{"compound": "HfTaN", "space_group": "Pmn21", "method": "SOGGA", "volume [Å³ per atom]": 13.8}
{"compound": "In1 Sc1 Se2", "space_group": "R-3m", "method": "PET-OMAD-S (machine-learned potential)", "arithmetic mean of the Voigt and Reuss shear moduli [GPa]": 25.12, "Young's modulus E in the Hill approximation [GPa]": 63.41, "elastic stiffness c11 [GPa]": 76.34, "elastic stiffness c12 [GPa]": 22.29, "elastic stiffness c13 [GPa]": 30.57, "elastic stiffness c33 [GPa]": 82.14}
{"compound": "Co1 Ni3 Pd2", "space_group": "P2/m", "method": "HSE06", "electronic density of states near the Fermi level (within about 0.2 eV) [states/eV per atom]": 0.208, "spin polarization around the Fermi energy [%]": -13.09, "largest atomic spin magnetic moment [μB]": 2.217}
{"compound": "CsHSe", "space_group": "I4mm", "method": "rev-vdW-DF2", "volume [Å³ per atom]": 35.8}